Simulation summary

(101)-oriented alpha-cristobalite SiO$_{2}$ with 4.9 Q3 Si-OH surface sites per nm², band of the O-H stretch of hydrogen-bonded OH bonded to Si (the higher in wavenumber of 2 such; one mode per cell) at the reacting site before the step Sn-O-H* + HfCl4 → Sn-O-HfCl3* + HCl (earlier: SnCl4 binds at O-H and loses Cl as HCl, then H2O replaces the grafted group's Cl with OH, releasing HCl (three times)), simulation cell of 1.6 nm² by r²SCAN+rVV10 (remark: such values missed their lab check in r2SCAN+rVV10) => harmonic wavenumber 3420 cm-1, harmonic wavenumber with D in place of H 2497 cm-1